Calculated properties

## bare rutile SnO₂(110), ordered monolayer of the carboxylic acid C8H8O2 (R-COOH → RCOO* + H*, R = benzyl, H* on a surface anion)
optB88-vdW on rev-vdW-DF2 geometries results
remark: not checked against measurements; sensitive to the slab's thickness; a small difference, which magnifies errors; at one density or more, not every molecule is bonded to the surface; at one density or more, protons moved, so the layer isn't quite the equation's product
ΔE per added molecule (3.11 → 4.66 molecules/nm², ΔE < 0 favorable): -1.1 eV

## otherwise clean GaP(110), reaction Cl* + H* → HCl(g) (recombinative desorption) at two bonded surface atoms (Ga-Cl and P-H), 1.25 nm² cell
r2SCAN+rVV10 results
zero-point energy correction to the activation energy: -0.11 eV
ZPVE correction to the reaction energy to the separated products: -0.07 eV

## O vacancy with added 2 H near the interface of SiO2 on Si(001) (model 3), 1.8 Å into the amorphous SiO2 from interface 1
DFT-HSE06 results
remark: one site in one model; its depth differs with its charge; not checked against measurements
defect passivation energy with chemical potentials set by H₂ molecules (Fermi energy at Si midgap, negative if exothermic): -0.64 eV

## Pca2_1 ZrO₂ with 12.5 cat.% Al filling consecutive cation layers one by one along the a axis and compensating V_O on 3.12% of O sites, stress-free, Zr28Al4O62 cell, uniform polarization reversal with the polar and spacer layers swapping roles
HSE06 on r2SCAN+rVV10 geometries results
remark: the polar phase is strongly distorted
theoretical VBM–CBM gap (at the transition state): 5.08 eV